First-principles data

Crystal, Space group, Theory, Remark, Result
Zr6In3CAs2, Cm, MACE-MPA-0 (machine-learned potential), -, shear modulus (Hill average) 46.32 GPa; Young's modulus (Hill average) 119.7 GPa; highest zone-centre vibration of the computed cell 389.3 cm⁻¹; energy of mixing from Zr2InAs and Zr2InC in the R3m structure 42.46 meV/atom; Poisson's ratio (Hill average) 0.292; longitudinal speed of sound in a polycrystal 4.777 km/s
Ge1 Mg8 Sn3, Pm-3m, PET-OMAD-S (machine-learned potential), -, shear modulus (Hill average) 25.08 GPa; Young's modulus (Hill average) 62.22 GPa; highest zone-centre vibration of the computed cell 274.6 cm⁻¹; energy of mixing from Mg2Ge and Mg2Sn in the Fm-3m structure 9.967 meV/atom; Poisson's ratio (Hill average) 0.240; longitudinal speed of sound in a polycrystal 4.566 km/s
Be4 Hg1 Se4 Te1, Imm2, PET-OMAD-S (machine-learned potential), -, shear modulus (Hill average) 36.61 GPa; Young's modulus (Hill average) 92.81 GPa; Poisson's ratio (Hill average) 0.268; longitudinal speed of sound in a polycrystal 4.515 km/s; transverse speed of sound in a polycrystal 2.543 km/s; elastic Debye temperature 310.6 K
Al3 Ru4 W1, I4/mmm, MACE-MPA-0 (machine-learned potential), -, shear modulus (Hill average) 135.8 GPa; Young's modulus (Hill average) 348.2 GPa; elastic constant C11 467.9 GPa; elastic constant C12 179.3 GPa; elastic constant C13 166.9 GPa; elastic constant C33 435.6 GPa
C1 F1 Sr1, C2/m, DFT (PBEsol), -, shear modulus (Hill average) 14.01 GPa; Young's modulus (Hill average) 38.81 GPa; Poisson's ratio (Hill average) 0.385; longitudinal speed of sound in a polycrystal 4.441 km/s; transverse speed of sound in a polycrystal 1.919 km/s
RuLiZn2, Fm-3m, PET-MAD-S 1.6 (machine-learned potential), -, shear modulus (Hill average) 37.04 GPa; Young's modulus (Hill average) 100.6 GPa; elastic constant C11 131.1 GPa; elastic constant C12 111.5 GPa; elastic constant C44 82.23 GPa; Poisson's ratio (Hill average) 0.358
Ag1 Ba2, I4/mmm, MACE-MPA-0 (machine-learned potential), -, shear modulus (Hill average) 9.25 GPa; Young's modulus (Hill average) 23.05 GPa; elastic constant C11 34.11 GPa; elastic constant C12 4.52 GPa; elastic constant C13 7.95 GPa; elastic constant C33 27.47 GPa
Ba2 O6 Ru1 Tl1, Fm-3m, DFT (PBEsol), not the ground state, shear modulus (Hill average) 59.13 GPa; Young's modulus (Hill average) 154.7 GPa; elastic constant C11 232.4 GPa; elastic constant C12 85.23 GPa; elastic constant C44 51.06 GPa; largest spin moment on one atom 1.628 μB
Al1 N6 Sc4 Y1, Pmmm, DFT (PBEsol), -, shear modulus (Hill average) 150.5 GPa; Young's modulus (Hill average) 363.2 GPa; Poisson's ratio (Hill average) 0.207; longitudinal speed of sound in a polycrystal 9.351 km/s; transverse speed of sound in a polycrystal 5.686 km/s; elastic Debye temperature 833.7 K
Cd2 Hg4 S3 Se3, P1, Stillinger-Weber (force field), -, shear modulus (Hill average) 25.71 GPa; Young's modulus (Hill average) 67.25 GPa; highest zone-centre vibration of the computed cell 356.3 cm⁻¹; energy of mixing from CdHg2S3 and CdHg2Se3 in the Cmc21 structure 3.751 meV/atom; Poisson's ratio (Hill average) 0.308; longitudinal speed of sound in a polycrystal 3.608 km/s
Al1 As2 In2 Sb1, Imm2, PET-OMat-S (machine-learned potential), -, shear modulus (Hill average) 25.90 GPa; Young's modulus (Hill average) 65.97 GPa; Poisson's ratio (Hill average) 0.273; Vickers hardness (empirical estimate) 3.911 GPa; longitudinal speed of sound in a polycrystal 4.106 km/s; transverse speed of sound in a polycrystal 2.294 km/s
Na3RbAg2Bi2, Pm, PET-OMat-S+D3(BJ) (machine-learned potential), -, shear modulus (Hill average) 8.80 GPa; Young's modulus (Hill average) 23.32 GPa; Poisson's ratio (Hill average) 0.325; longitudinal speed of sound in a polycrystal 2.469 km/s; transverse speed of sound in a polycrystal 1.257 km/s; elastic Debye temperature 135.9 K